Computed values

- BaCaHfSnO6 (space group F-43m): MACE-MPA-0+D3(BJ) (machine-learned potential) volume 13.9 Å³/atom
- Bi2FeAlO6 (space group R3), -1% biaxial strain in the (0001) plane: GGA-PBEsol (remark: not the ground state) volume 11.7 Å³/atom
- ordered In0.75Ga0.25Se0.75S0.25 (space group P3m1), pressurized to 2 GPa: r2SCAN+rVV10 volume 25.9 Å³/atom
- Sr2ZrTiO6 (space group Amm2): SevenNet-0+D3(BJ) (machine-learned potential) volume 13.5 Å³/atom